Formula  Symmetry  Case  Method  Result  measured
AuSc₁₆Mo₇O₄₈  Fmmm, orthorhombic  -  r²SCAN  D_calc 4.64 g/cm3; ΔE vs. competing phases 75 meV per atom; atomisation energy per atom 6.30 eV per atom; D(EF) 0.15 per eV per atom  -
Hf₃BN₂  Immm, orthorhombic  -  DFT-LDA  D_calc 13.45 g/cm3; ΔE vs. competing phases 47 meV per atom; D(EF) 0.23 per eV per atom  -
BiSb₃Se₆  R3m, rhombohedral  -  r²SCAN  D_calc 6.03 g/cm3; ΔE vs. competing phases 21 meV per atom; atomisation energy per atom 2.81 eV per atom  -
InV3O9  C2/c  -  r²SCAN  D_calc 3.14 g/cm3; ΔE vs. competing phases 2 meV per atom; atomisation energy per atom 5.61 eV per atom  -
ZrNbN  P4/nmm, tetragonal  -  GGA-PBEsol  D_calc 7.76 g/cm3; ΔE vs. competing phases 48 meV per atom; D(EF) 0.48 per eV per atom  -
BeTe  F-43m  -  r²SCAN  D_calc 5.01 g/cm3; ΔE vs. competing phases -465 meV per atom; atomisation energy per atom 3.50 eV per atom  density = 5.09 g/cm³ (zincblende, calculated density), cohesive energy = 661 kJ/mol, or 3.43 eV per atom (heats of formation)
3R-Y₂Ni₇  -  -  r²SCAN  D_calc 7.86 g/cm3; ΔE vs. competing phases -2 meV per atom; atomisation energy per atom 4.87 eV per atom; D(EF) 0.76 per eV per atom  -
Ge₈Se₇S  P-1, triclinic  -  r2SCAN+D4  D_calc 5.12 g/cm3; ΔE vs. competing phases 20 meV per atom  -
Pt₂SnSe₃  P-3m1, trigonal  -  r2SCAN+rVV10  D_calc 9.78 g/cm3; ΔE vs. competing phases 118 meV per atom; atomisation energy per atom 4.40 eV per atom; D(EF) 0.48 per eV per atom  -
KAuGa₃  I4mm, tetragonal  -  r2SCAN+rVV10  D_calc 6.93 g/cm3; ΔE vs. competing phases 32 meV per atom; atomisation energy per atom 3.00 eV per atom; D(EF) 0.36 per eV per atom  -
Na2WO4  Fd-3m  -  r²SCAN  D_calc 5.20 g/cm3; ΔE vs. competing phases -78 meV per atom; atomisation energy per atom 5.41 eV per atom  -
inverse spinel magnesium orthotitanate  Imma, orthorhombic  -  r²SCAN  D_calc 3.56 g/cm3; ΔE vs. competing phases 26 meV per atom; atomisation energy per atom 5.92 eV per atom  Mg2TiO4 (Fd-3m): density = 3.52 g/cm³ (293 K)
Ga₄Al₂O₉  P-3c1, trigonal  -  r2SCAN+rVV10  D_calc 5.74 g/cm3; ΔE vs. competing phases 12 meV per atom; atomisation energy per atom 5.56 eV per atom  -
Ba₄Pt₃O₉  P1, triclinic  -  r2SCAN+rVV10  D_calc 8.46 g/cm3; ΔE vs. competing phases -24 meV per atom; atomisation energy per atom 5.29 eV per atom  -
La4Sb3  I-43d  -  GGA-PBEsol  D_calc 6.99 g/cm3; ΔE vs. competing phases -27 meV per atom; D(EF) 1.12 per eV per atom  -
MgHfF₆  Fm-3m, cubic  -  r²SCAN  D_calc 4.18 g/cm3; ΔE vs. competing phases -10 meV per atom; atomisation energy per atom 5.66 eV per atom  -
C14 Laves phase ZrTc₂  -  -  r²SCAN  D_calc 9.34 g/cm3; ΔE vs. competing phases -47 meV per atom; atomisation energy per atom 6.42 eV per atom; D(EF) 0.90 per eV per atom  -
CrGa4  Im-3m  -  r²SCAN  D_calc 6.26 g/cm3; ΔE vs. competing phases -49 meV per atom; atomisation energy per atom 3.07 eV per atom; D(EF) 0.08 per eV per atom  -
Pt₇InSi₂  I4/mmm, tetragonal  -  r²SCAN  D_calc 16.21 g/cm3; ΔE vs. competing phases -10 meV per atom; atomisation energy per atom 5.81 eV per atom; D(EF) 0.28 per eV per atom  -
HfMoC₂  R3m, rhombohedral  -  r²SCAN  D_calc 10.85 g/cm3; ΔE vs. competing phases 102 meV per atom; atomisation energy per atom 7.35 eV per atom; D(EF) 0.02 per eV per atom  -
PtGa  P2₁3, cubic  -  r²SCAN  D_calc 14.78 g/cm3; ΔE vs. competing phases 32 meV per atom; atomisation energy per atom 4.94 eV per atom; D(EF) 0.21 per eV per atom  -
Sr2ZnSi3  Fmmm  -  r²SCAN  D_calc 3.89 g/cm3; ΔE vs. competing phases -12 meV per atom; atomisation energy per atom 3.68 eV per atom; D(EF) 0.39 per eV per atom  -
otavite (cadmium carbonate)  R-3c, rhombohedral  -  r2SCAN+rVV10  D_calc 5.05 g/cm3; ΔE vs. competing phases -190 meV per atom; atomisation energy per atom 5.04 eV per atom  density = 5.03 g/cm³ (otavite, calculated from X-ray cell)
W15Mo16Rh  F-43m  -  r²SCAN  D_calc 14.53 g/cm3; ΔE vs. competing phases 38 meV per atom; atomisation energy per atom 6.70 eV per atom; D(EF) 0.56 per eV per atom  -
BaCuAs  P6₃/mmc, hexagonal  -  r²SCAN  D_calc 6.08 g/cm3; ΔE vs. competing phases -38 meV per atom; atomisation energy per atom 3.84 eV per atom; D(EF) 0.06 per eV per atom  -
SrZn4  Cmcm  no spin  r²SCAN  D_calc 5.79 g/cm3; atomisation energy per atom 1.77 eV per atom; D(EF) 0.494 per eV per atom  -
chalcopyrite silver indium sulfide  -  -  r2SCAN+rVV10  D_calc 4.91 g/cm3; ΔE vs. competing phases -10 meV per atom; atomisation energy per atom 3.55 eV per atom  density = 5 g/cm³ (chalcopyrite, X-ray)
hexagonal GST-147  -  -  r2SCAN+D4  D_calc 6.30 g/cm3; ΔE vs. competing phases 4 meV per atom  density = 6.503 g/cm³ (trigonal, calculated from lattice parameters)
FeAl₃ (iron trialuminide)  P4₂/mnm, tetragonal  -  r²SCAN  D_calc 3.74 g/cm3; ΔE vs. competing phases 19 meV per atom; atomisation energy per atom 4.07 eV per atom  FeAl3 (C2/m): density = 3.89 g/cm³
CaCo₂P₂  I4/mmm, tetragonal  -  r²SCAN  D_calc 5.20 g/cm3; ΔE vs. competing phases -42 meV per atom; atomisation energy per atom 4.52 eV per atom; D(EF) 0.44 per eV per atom  -
Sr2PbO4-type cadmium stannate  -  -  r2SCAN+rVV10  D_calc 7.70 g/cm3; ΔE vs. competing phases -18 meV per atom; atomisation energy per atom 4.12 eV per atom  -
CuSbSe  Pnma, orthorhombic  -  r²SCAN  D_calc 5.90 g/cm3; ΔE vs. competing phases 0 meV per atom; atomisation energy per atom 3.16 eV per atom  -